When the reaction C2H3O2* + H2O → AcOH + OH* at a full inhibitor layer of acetic acid (bound by AcOH + OH* → C2H3O2* + H2O; 4.1 per nm²) on Mo native oxide, modeled as a-MoO₃ with 4.1 OH/nm² (in-plane cell area 1.46 nm², pressure of the gas 10 Pa) is calculated with transition-state theory on HSE06-D3(BJ)//r2SCAN+rVV10 (remark: r2SCAN+rVV10 missed its lab check on layers' densities and losses; an upper limit; from a constrained structure, not a true saddle; one patch of a glass that a learned potential made; with estimated vibrations), the Arrhenius activation energy of the reaction from the adsorbed state at 250 °C is 0.56 eV, the log10 of the surface reaction rate constant relative to the adsorbed state, k in s⁻¹, T = 250 °C is 8.4 and the base-10 logarithm of the reactive sticking coefficient, 250 °C is -4.0.
When the reaction HfCl4 → HfCl3* + Cl* at a full inhibitor layer of 1-hexene (bound by BuCHCH2 → C6H11* + ½ H2; 4.4 per nm²), less one molecule per cell, on bare Ru(0001) (1.57 nm² cell, gas at 10 Pa) is calculated with transition-state theory on optB88-vdW//r2SCAN+rVV10 (remark: not checked against measurements; from a constrained structure, not a true saddle; the inhibitors move aside, over an unknown barrier; the top may be a constrained point on the way into the layer; with estimated vibrations), the Arrhenius activation energy of the reaction from the adsorbed state at 250 °C is 0.76 eV, the log10 of the surface reaction rate constant relative to the adsorbed state, k in s⁻¹, T = 250 °C is 5.0, the log10(k_rev/s⁻¹) at 250 °C is 5.0 and the log₁₀ of the forward reaction rate per surface site (s⁻¹) at 250 °C, back reaction ignored is 0.3.
When the reaction C2H5O* + H2 → EtOH + H* at a full inhibitor layer of ethanol (bound by EtOH → C2H5O* + ½ H2; 5.4 per nm²) on bare Co(0001) surface (in-plane cell area 1.47 nm², pressure of the gas 10 Pa) is calculated with transition-state theory on optB88-vdW//r2SCAN+rVV10 (remark: r2SCAN+rVV10 missed its lab check on layers' densities and losses; a bond of the adsorbed molecule is much longer than in the gas), the Arrhenius activation energy of the reaction from the adsorbed state at 250 °C is 0.50 eV and the log10 of the surface reaction rate constant relative to the adsorbed state, k in s⁻¹, T = 250 °C is 8.2.
We ran transition-state theory on rev-vdW-DF2//r2SCAN+rVV10 on the reaction O-H* + MoO2Cl2 → O-MoO2Cl* + HCl at a full inhibitor layer of bis(dimethylamino)dimethylsilane (bound by SiMe2(NMe2)2 + H* → SiC4H12N* + C2H7N; 1.7 per nm²), less one molecule per cell, on amorphous HfO₂ film surface with an areal OH density of 6.7/nm² (in-plane cell area 1.19 nm², pressure of the gas 10 Pa) (remark: not checked against measurements; a lower path may exist; from a constrained structure, not a true saddle; includes a rearrangement of the surface; one patch of a glass that a learned potential made; the top may be a constrained point on the way into the layer; with estimated vibrations) and found that its Arrhenius activation energy of the reaction from the adsorbed state at 400 °C is 0.77 eV, its log10 of the surface reaction rate constant relative to the adsorbed state, k in s⁻¹, T = 400 °C is 7.4, its log10(k_rev/s⁻¹) at 400 °C is 9.2 and its base-10 logarithm of the reactive sticking coefficient, 400 °C is -1.6.